First-principles data

At the DD-RSH-CAM with spin-orbit coupling level, NiAs-type MgSe [P63/mmc] shows a calculated band gap of 1.42 eV. Experimentally, MgSe (zinc blende, F-43m) has a band gap of 4.05 eV (300 K). According to r2SCAN+rVV10, monoclinic manganese rhodium sulfide (Mn2Rh2S5) [C2/m, no. 12] has a calculated band gap of 0.00 eV. According to r2SCAN+U, La2NiO5 [P21] has a calculated band gap of 0.00 eV. According to HSE06, monoclinic manganese fluoride (MnF3) [C2/c, no. 15] has a calculated band gap of 2.35 eV. According to HSE06, tetragonal Mn2GeO4 [I-42d, no. 122] has a calculated band gap of 3.26 eV. According to r2SCAN, ZrTi2Nb [P4/mmm] has a calculated band gap of 0.00 eV. According to rev-vdW-DF2, Cs2TiS3 [Cmcm] has a calculated band gap of 1.20 eV. According to r2SCAN, Ga2O3 [Im-3m] has a calculated band gap of 1.79 eV. When Ga2O3 (β, C2/m) is measured, the band gap is 4.8 eV (298 K). At the r2SCAN+rVV10 level, orthorhombic zinc iron gold selenide (ZnFeAuSe3) [Pca21, no. 29] shows a calculated band gap of 0.80 eV. At the HSE06 level, triclinic ZnCO3·5H2O [P-1, no. 2] shows a calculated band gap of 6.19 eV. According to HSE06, triclinic molybdenum oxide (Mo3O5) [P-1, no. 2] has a calculated band gap of 1.16 eV. According to r2SCANh, tetragonal copper molybdenum oxide (Cu2MoO5) [I41/a, no. 88] has a calculated band gap of 2.45 eV. According to HSE06, KCu3O4 [C2/m] has a calculated band gap of 1.93 eV. At the r2SCAN level, monoclinic Ge3N4 [P21/m, no. 11] shows a calculated band gap of 1.24 eV. At the r2SCAN level, tetragonal hafnium aluminum silicide (HfAl3Si) [P4/nmm, no. 129] shows a calculated band gap of 0.00 eV. According to r2SCAN, tetragonal strontium tin germanide (Sr5Sn2Ge) [I4/m, no. 87] has a calculated band gap of 0.00 eV. At the r2SCAN level, tetragonal La-Ni-Al compound La2NiAl7 [I41md, no. 109] shows a calculated band gap of 0.00 eV. According to HSE06, trigonal scandium chromium telluride (ScCr3Te6) [P-31c, no. 163] has a calculated band gap of 0.00 eV. At the r2SCAN+rVV10 level, monoclinic Ba2GeO3 [P21/c, no. 14] shows a calculated band gap of 2.83 eV. According to HSE06, rhombohedral magnesium bismuth antimonide (Mg12Bi7Sb) [R-3, no. 148] has a calculated band gap of 0.74 eV. At the HSE06 level, tetragonal platinum sulfide (PtS) [P42/mmc, no. 131] shows a calculated band gap of 1.71 eV. When it is measured, the optical gap is 0.8 eV (300 K, direct). According to HSE06, monoclinic ZnBeWMoN4 [Pm, no. 6] has a calculated band gap of 1.02 eV. According to HSE06, cubic radium germanide (Ra2Ge) [Fm-3m, no. 225] has a calculated band gap of 0.00 eV. At the PBEsol level, trigonal niobium vanadium nitride (Nb2VN3) [P-3m1, no. 164] shows a calculated band gap of 0.00 eV. According to r2SCAN+U, monoclinic copper zinc nickel oxide (Cu2ZnNiO5) [P2/m, no. 10] has a calculated band gap of 0.08 eV. At the r2SCAN level, Sr9LaNi5O20 [Imm2] shows a calculated band gap of 0.00 eV. According to HSE06, hexagonal rubidium beryllium carbide (Rb2BeC17) [P-62m, no. 189] has a calculated band gap of 0.68 eV. At the r2SCAN+rVV10 level, monoclinic titanium copper phosphide (TiCu3P2) [P2/m, no. 10] shows a calculated band gap of 0.00 eV. At the r2SCAN+U level, monoclinic magnesium cobalt oxide (MgCo2O3) [C2/m, no. 12] shows a calculated band gap of 3.09 eV. At the r2SCAN level, orthorhombic Ba-Ni-Al compound BaNi2Al [Pnma, no. 62] shows a calculated band gap of 0.00 eV. At the r2SCAN level, monoclinic barium copper oxide (BaCu4O5) [C2/m, no. 12] shows a calculated band gap of 0.00 eV. According to r2SCAN, orthorhombic indium gallium oxide (InGaO) [Pmma, no. 51] has a calculated band gap of 0.00 eV.